Calculated properties

Task: estimate the PBEsol result for Al3GaSb3P [#160].
Answer: electron effective mass 0.13 m_e

Task: estimate the r2SCAN result for KLiTe [P-6m2].
Answer: electron effective mass 0.29 m_e

Task: estimate the optB86b-vdW result for KBa2O6At [R-3].
Answer: electron effective mass 0.73 m_e

Task: estimate the r2SCAN result for InAsO4 [#88].
Answer: electron effective mass 0.23 m_e